Simulation summary

formula, case, theory, remark, "In 3d chemical shift in binding energy, referenced to the average of all In sites in the defect-free film [eV]"
InGaZnO4 quenched into the amorphous state at 270 K ps⁻¹, "In atom (with a share of the trapped electrons; neighbours O at 2.06, 2.15 and 2.23 Å; nearest metal Ga at 2.57 Å; 3.79 Å from the defect) at interstitial H (charge -1; as a hydroxyl; nearest metals Zn at 2.6 Å, Zn at 2.7 Å, Zn at 2.8 Å, In at 2.9 Å and In at 3.3 Å)", HSE06 ΔSCF on r2SCAN geometries, "not checked against measurements; a learned potential made the glass; metals trap two of the electrons, and in HSE06 such forms are almost never as stable as charge +1; includes a lasting rearrangement of the glass; without the cell's charged background, about 0.2 eV higher per unit of positive charge", -0.18
amorphous oxide with a metal composition of In:Ga:Zn = 4:2:3, "In atom (neighbours O at 2.11, 2.11, 2.20, 2.21 and 2.53 Å; H at 1.79 Å; nearest metal Ga at 3.32 Å; 1.79 Å from the defect) at an O vacancy holding one H (charge -1; as H on metal; the missing O was bonded to 3 In; nearest metals In at 1.7 Å, In at 2.1 Å, In at 2.3 Å, Ga at 3.0 Å and Zn at 3.1 Å)", HSE06 ΔSCF on r2SCAN geometries, "not checked against measurements; a learned potential made the glass; it may ionize in a larger cell; metals trap two of the electrons, and in HSE06 such forms are almost never as stable as charge +1; without the cell's charged background, about 0.2 eV higher per unit of positive charge", -0.03
In2O3 (amorphous), "In atom (with a share of the trapped electrons; neighbours O at 2.18, 2.25, 2.25 and 2.26 Å; nearest metal In at 3.08 Å; 1.91 Å from the defect) at an O vacancy holding one H (charge -1; as H on metal; the missing O was bonded to 3 In; nearest metals In at 1.8 Å, In at 1.9 Å, In at 2.2 Å, In at 3.5 Å and In at 3.5 Å)", HSE06 ΔSCF on r2SCAN geometries, "not checked against measurements; a learned potential made the glass; it may ionize in a larger cell; metals trap two of the electrons, and in HSE06 such forms are almost never as stable as charge +1; without the cell's charged background, about 0.2 eV higher per unit of positive charge", -0.59
amorphous In-Ga-Zn oxide (In:Ga:Zn = 2:1:1), "In atom (neighbours O at 2.07, 2.09, 2.12, 2.15, 2.33 and 2.39 Å; nearest metal In at 3.33 Å; 2.85 Å from the defect) at interstitial H (charge +1; as a hydroxyl; nearest metals In at 2.6 Å, In at 2.8 Å, In at 2.8 Å, In at 3.0 Å and Ga at 3.1 Å)", HSE06 ΔSCF on r2SCAN geometries, "not checked against measurements; a learned potential made the glass; without the cell's charged background, about 0.2 eV higher per unit of positive charge", -0.12
amorphous oxide with a metal composition of In:Ga:Zn = 3:1:1, "In atom (with a share of the trapped electrons; neighbours O at 2.08, 2.11 and 2.14 Å; nearest metal In at 2.76 Å; 1.56 Å from the defect) at an O vacancy holding one H (charge -1; as H on metal; the missing O was bonded to 2 In and 1 Zn; nearest metals In at 1.6 Å, In at 2.1 Å, In at 2.2 Å, Zn at 2.6 Å and Zn at 3.1 Å)", HSE06 ΔSCF on r2SCAN geometries, "not checked against measurements; a learned potential made the glass; it may ionize in a larger cell; metals trap two of the electrons, and in HSE06 such forms are almost never as stable as charge +1; without the cell's charged background, about 0.2 eV higher per unit of positive charge", -0.65